Simulation summary

| Compound | Symmetry | Theory | Magnetic moment [μ_B/atom] |
|---|---|---|---|
| cubic Ba4Pt3Si20 | Pm-3n | r²SCAN | 0.00 |
| monoclinic TlInF4 | C2/c | r²SCAN | 0.00 |